Computed values

## Zn2HgS2Se (P3m1)
MACE-MPA-0 (machine-learned potential) results
atomic volume: 23.4 A^3/atom

## tetragonal magnesium tantalum niobium oxide (MgTaNbO₆) (No. 113), -1.6% uniaxial strain along [001]
r²SCAN results
remark: without LO-TO splitting
ω_max(Γ): 885 cm⁻¹

## GeS, 2D form
PBE+SOC results
E_vac − E_CBM: 3.19 eV

## orthorhombic sodium gold oxide (NaAuO) (No. 67)
PBE+D4 results
ΔHf: -0.72 eV atom⁻¹

## indium sulfide (InS), 2D form
PBE results
remark: doubtful
harmonic mean of the directional hole effective masses: 3.849 m0

## orthorhombic niobium tungsten molybdenum sulfide (NbW₂MoS₈) (No. 25), -2% biaxial strain in the (010) plane
GFN1-xTB (tight binding) results
density of states N(E) averaged over approximately EF ± 0.4 eV: 0.287 states/eV per atom
strain energy: 8.343 meV per atom
direction-averaged in-plane stress σip (positive for tension): -4.234 GPa

## tetragonal molybdenum iron aluminum carbide (Mo₃Fe₃Al₂C₂) (No. 115), at 4 GPa
PBE results
atomic volume: 12.4 A^3/atom

## trigonal TaNBr (No. 164), +3% biaxial strain in the (0001) plane
PBE results
calculated band gap Eg: 0.00 eV